| Compound | Space group | Functional | Density ρ [g/cc] | Cohesive energy (E$_{coh}$) [eV per atom] | N(E$_{F}$) [per eV per atom] |
|---|---|---|---|---|---|
| FeN | P6$_{3}$/mmc | r²SCAN | 5.39 | 4.75 | 0.086 |